Calculated properties

We ran rev-vdW-DF2 on NH adlayer on Si-terminated C54-TiSi2(111) (in-plane cell area 1.36 nm²) (remark: lies above a mixture of thinner and denser layers in rev-vdW-DF2) and found that its work function Φ at 6.6 nm⁻² is 3.31 eV and its average Bader charge per adsorbate at a coverage of 6.6 nm⁻² is -1.47 e.

We ran RPBE on Heusler AgAuZn2 (remark: not checked against measurements) and found that its squared Drude plasma energy is 78.1 eV².

When lone Ni atom on a substrate-free pristine GaSe single layer is calculated with rev-vdW-DF2 on r²SCAN+rVV10 geometries (remark: not checked against measurements; a trap on the path costs more to leave), the Eb for penetration through the sheet, from the landing site is 0.59 eV.

We ran rev-vdW-DF2 on CH2OH* on N(CH3)2-precovered Mo(110), 4.5 N(CH3)2 nm⁻² (in-plane cell area 1.12 nm²) (remark: the layer rearranges into a higher form than its reference, and a lower one may exist) and found that its net charge of the adsorbed species by Bader analysis is -0.59 e, its work function change upon adsorption, ΔΦ is -0.10 eV and its ω_max of the adsorbate (harmonic) is 3517 cm^-1.

When the reaction HF(g) → HF(surface, split or whole) on fluorinated wurtzite ZnO(0001) (5.6 bridging F/nm²) after adsorption of 0.9 HF/nm² (surface area of 1.08 nm² per cell) is calculated with rev-vdW-DF2//r²SCAN+rVV10 (remark: not checked against measurements; a rebuilt layer, which a real surface needn't reach; the polar slab has an unscreened field), the average reaction energy from zero to this coverage is -1.50 eV.

We ran HSE06//r²SCAN+rVV10 on anatase TiO2 (001), hydroxylated with 4.7 terminal OH per nm², at a HCl coverage of 3.1 per nm² (surface area of 1.28 nm² per cell) and found that its change in vacuum level on surface modification, aligned to the potential in the slab interior is 0.11 eV.

When the V_Mo–Cl complex in Mo3Al (space group Pm-3n, No. 223) (Cl coordinated by 3 Al and 6 Mo, vacancy formation energy included, Cl from HCl releasing H2, removed Mo referenced to elemental Mo) is calculated with r²SCAN (remark: not checked against measurements), the E_sol (no ZPE) is 4.86 eV and the dissolution energy including zero-point vibrational energy is 4.85 eV.

When the gas-phase dissociative ionization e⁻ + InMe(vinyl) → In(vinyl)⁺ + CH3 + 2 e⁻ is calculated with ωB97M-V//ωB97X-D3(BJ) (remark: not checked against measurements), the thermochemical reaction threshold ΔE(0 K) is 8.61 eV.

When a surface Ga atom (bonded to 5 O; 4.4 Å below the adsorbate-free surface's top heavy atom) beside intact adsorbed SiHCl3 on amorphous InGaZnO4 with 6.9 OH per nm² (coverage 0.86 per nm²) is calculated with r²SCAN ΔSCF on r²SCAN+rVV10 geometries (remark: its lab check passed, but had no case like this; one small patch, and a learned potential made the glass; the surface is metastable, as it has a lower form; its calibration, in a metal, may not carry over; at best metastable, as a reacted form is lower; a bond of the surface opens), the Ga 2p3/2 binding energy (referenced to the vacuum level of the adsorbate-free surface, calibrated to one measured line) is 1121.83 eV.

When a shorted capacitor of tetragonal (P4mm) PbTiO3 (001) between Pt(001) electrodes (17 cation planes thick, ending in TiO2, at -2% biaxial strain, fcc Pt strained to fit the film, abrupt single-domain model) is calculated with PBEsol on r²SCAN+rVV10 geometries (remark: not checked against measurements), the normal component of the electric field within the film (negative if directed against the polarisation) is 0.7 MV/cm.

When an ordered monolayer of the phosphonic acid C12H27O3P (R-PO(OH)2 → RPO3* + H2, R = dodecyl) on Cu(100) (clean surface) (2-molecule cell, 5.26 molecules/nm²) is calculated with r²SCAN+rVV10 on rev-vdW-DF2 geometries (remark: this kind of calculation missed its lab check; such changes were mostly too negative), the overlayer-induced change in work function ΔW is 0.45 eV.

We ran ωB97M-V/C-PCM//B3LYP-D4 on the aqueous oxidation of the Si-Si bond of SiH(SiH3)2-SiH3 (a cluster model of silicon) by H2O2 with H3O⁺ (extra explicit H2O: 3, etchant: 1 M and preassociated, oxidation: single-step) (remark: this method missed its lab check; the change with temperature is unreliable) and found that its per-bond log10 TST rate (rate in s⁻¹) for 1 M preassociated etchant at T = 80 °C is -9.5.

We ran r²SCAN on an aluminum substitutional on zirconium in monoclinic ZrO2 (space group P21/c, No. 14) (N↑ − N↓ equivalent to 2 μB at q = +1 and 1 μB at q = 0) (remark: the same atoms are lower as another defect; such energies were too low in their lab check) and found that its photon energy of vertical emission on electron capture at charge +1, if radiative is 3.38 eV.

When a platinum substitutional on aluminum in wurtzite AlN (space group P63mc, No. 186) (charge state -3, Pt relaxed off-center) is calculated with GGA-PBEsol, the closest Pt···Al contact distance among Al atoms adjacent to Pt or to its site before relaxation is 2.47 angstrom and the stretching constant k(Pt–Al) for the nearest Al among atoms neighboring Pt or its starting site is 4.6 eV/Å².

When the dissociation of adsorbed N2 into 2 N adatoms on Rh(111) with NH preadsorbed at 4.0 nm⁻² (in-plane cell area 1.01 nm²) is calculated with harmonic transition-state theory on r²SCAN+rVV10//rev-vdW-DF2 (remark: the same calculation in rev-vdW-DF2 missed its lab check on clean surfaces' barriers; the slab's lower magnetic state isn't used), the log10 of the forward rate coefficient in s⁻¹ at 200 °C is -13.2, the log10 of the forward rate coefficient in s⁻¹ at 300 °C is -8.8, the log10 of the forward rate coefficient in s⁻¹ at 400 °C is -5.7, the base-10 logarithm of the per-site reverse rate constant in s⁻¹ at 300 °C and unit coverages is -10.2 and the log10 of the reactive sticking probability at 300 °C, assuming no blocking by the layer is -18.5.

We ran B2GP-PLYP-D3(BJ)//ωB97X-D3(BJ) on dissociative electron capture by GaF(OH)2 in the gas phase giving GaF(OH) + OH⁻ (remark: not checked against measurements) and found that its thermochemical reaction threshold ΔE(0 K) is 2.57 eV.